Simulation summary

Formula	Symmetry	Method	Result	lab value
C20H10F2N2O2	P-1	r²SCAN+rVV10 shifted to the HSE06 gap	refractive index at long wavelengths 1.83; electronic permittivity 3.37; refractive index at 589 nm 1.90; birefringence at long wavelengths 0.520; birefringence at 589 nm 0.603; Abbe number 16	-
Sn2NbCl8	C2/m	r²SCAN+rVV10 shifted to the HSE06 gap	refractive index at long wavelengths 2.11; electronic permittivity 4.43; refractive index at 589 nm 2.21; birefringence at long wavelengths 0.071; birefringence at 589 nm 0.162; onset of direct absorption at 1 per μm 1.73 eV	-
CsPaSe3	Pm-3m	r²SCAN shifted to the HSE06 gap+SOC	refractive index at long wavelengths 2.87; electronic permittivity 8.25; refractive index at 589 nm 3.10; onset of direct absorption at 1 per μm 1.24 eV; computed onset above band gap 0.00 eV; onset of direct absorption at 10 per μm 1.39 eV	-
beta-Ag3VO4	-	r²SCAN shifted to the HSE06 gap	refractive index at long wavelengths 2.17; electronic permittivity 4.71; refractive index at 589 nm 2.28; birefringence at long wavelengths 0.018; birefringence at 589 nm 0.037; onset of direct absorption at 1 per μm 3.00 eV	-
Rb2Pb2AsP	P3m1	r²SCAN shifted to the HSE06 gap+SOC	refractive index at long wavelengths 3.24; electronic permittivity 10.5; refractive index at 589 nm 3.61; birefringence at long wavelengths 0.557; birefringence at 589 nm 1.131; onset of direct absorption at 1 per μm 0.66 eV	-
SiO2	C2/m	r²SCAN shifted to the HSE06 gap	refractive index at long wavelengths 1.38; electronic permittivity 1.90; refractive index at 589 nm 1.38; birefringence at long wavelengths 0.001; birefringence at 589 nm 0.001; Abbe number 87	SiO2 (quartz, P3121): size of the birefringence 0.009 (approximate value); SiO2 (α-quartz, P3121): refractive index 1.5442 (at 589.2 nm), electronic permittivity 2.4
LiIn2AsSe2	I-4m2	r²SCAN+rVV10 shifted to the HSE06 gap	refractive index at long wavelengths 2.67; electronic permittivity 7.13; refractive index at 589 nm 2.97; birefringence at long wavelengths 0.028; birefringence at 589 nm 0.007; onset of direct absorption at 1 per μm 1.52 eV	-
AcMo(BO3)2	R-3	r²SCAN+U shifted to the HSE06 gap	refractive index at long wavelengths 1.88; electronic permittivity 3.55; refractive index at 589 nm 1.92; birefringence at long wavelengths 0.077; birefringence at 589 nm 0.084; Abbe number 40	-
MgScGaS4	Pnma	r²SCAN shifted to the HSE06 gap	refractive index at long wavelengths 2.35; electronic permittivity 5.52; refractive index at 589 nm 2.47; birefringence at long wavelengths 0.094; birefringence at 589 nm 0.124; Abbe number 14	-
C4H10N4O2	P-1	r²SCAN+rVV10 shifted to the HSE06 gap	refractive index at long wavelengths 1.61; electronic permittivity 2.59; refractive index at 589 nm 1.62; birefringence at long wavelengths 0.149; birefringence at 589 nm 0.155; Abbe number 55	-
K2Li2PbO4	C2/m	r²SCAN shifted to the HSE06 gap	refractive index at long wavelengths 1.90; electronic permittivity 3.60; refractive index at 589 nm 1.96; birefringence at long wavelengths 0.093; birefringence at 589 nm 0.109; Abbe number 16	-
SrLaAgSe2S	Cmcm	r²SCAN+rVV10 shifted to the HSE06 gap	refractive index at long wavelengths 2.53; electronic permittivity 6.42; refractive index at 589 nm 2.73; birefringence at long wavelengths 0.051; birefringence at 589 nm 0.062; onset of direct absorption at 1 per μm 2.84 eV	-
CsGaS2-mC16	-	r²SCAN+rVV10 shifted to the HSE06 gap	refractive index at long wavelengths 1.99; electronic permittivity 3.96; refractive index at 589 nm 2.05; birefringence at long wavelengths 0.109; birefringence at 589 nm 0.119; Abbe number 24	-
C12H12BN8Tl	P-1	r²SCAN+rVV10 shifted to the HSE06 gap	refractive index at long wavelengths 1.79; electronic permittivity 3.20; refractive index at 589 nm 1.83; birefringence at long wavelengths 0.053; birefringence at 589 nm 0.058; Abbe number 30	-
Tl3TbTm2Se6	C2/m	r²SCAN+rVV10 shifted to the HSE06 gap	refractive index at long wavelengths 2.74; electronic permittivity 7.49; refractive index at 589 nm 2.99; birefringence at long wavelengths 0.107; birefringence at 589 nm 0.139; onset of direct absorption at 1 per μm 2.94 eV	-
Ca3SnSi2O9	P2_1/c	r²SCAN shifted to the HSE06 gap	refractive index at long wavelengths 1.72; electronic permittivity 2.94; refractive index at 589 nm 1.73; birefringence at long wavelengths 0.007; birefringence at 589 nm 0.008; Abbe number 56	-
LiGaSnF6	P312	r²SCAN shifted to the HSE06 gap	refractive index at long wavelengths 1.63; electronic permittivity 2.65; refractive index at 589 nm 1.66; birefringence at long wavelengths 0.007; birefringence at 589 nm 0.005; Abbe number 32	-
ordered SrTe0.25Se0.75	P2/c	r²SCAN+rVV10 shifted to the HSE06 gap	refractive index at long wavelengths 2.22; electronic permittivity 4.94; refractive index at 589 nm 2.35; birefringence at long wavelengths 0.001; birefringence at 589 nm 0.001; Abbe number 13	-
CsLiB2Br8	R-3	r²SCAN+rVV10 shifted to the HSE06 gap	refractive index at long wavelengths 1.83; electronic permittivity 3.34; refractive index at 589 nm 1.86; birefringence at long wavelengths 0.009; birefringence at 589 nm 0.009; Abbe number 39	-
K3Pm3ThSe8	R-3m	r²SCAN+rVV10 shifted to the HSE06 gap	refractive index at long wavelengths 2.29; electronic permittivity 5.24; refractive index at 589 nm 2.45; birefringence at long wavelengths 0.176; birefringence at 589 nm 0.242; onset of direct absorption at 1 per μm 3.15 eV	-
ordered Mg0.125Zn0.875O	P3m1	r²SCAN shifted to the HSE06 gap	refractive index at long wavelengths 1.89; electronic permittivity 3.58; refractive index at 589 nm 1.96; birefringence at long wavelengths 0.008; birefringence at 589 nm 0.006; Abbe number 12	-
C12H18O5	Pc	r²SCAN+rVV10 shifted to the HSE06 gap	refractive index at long wavelengths 1.60; electronic permittivity 2.57; refractive index at 589 nm 1.62; birefringence at long wavelengths 0.083; birefringence at 589 nm 0.090; Abbe number 53	-
Mg30MnTiO32	P4/mmm	r²SCAN+U shifted to the HSE06 gap	refractive index at long wavelengths 1.74; electronic permittivity 3.03; refractive index at 589 nm 1.76; birefringence at long wavelengths 0.004; birefringence at 589 nm 0.005; onset of direct absorption at 1 per μm 2.90 eV	-
TbPO4	P2_1/c	r²SCAN shifted to the HSE06 gap	refractive index at long wavelengths 1.78; electronic permittivity 3.16; refractive index at 589 nm 1.79; birefringence at long wavelengths 0.048; birefringence at 589 nm 0.050; Abbe number 71	TbPO4 (I41/amd): refractive index 1.677 (at 589 nm, in the basal plane)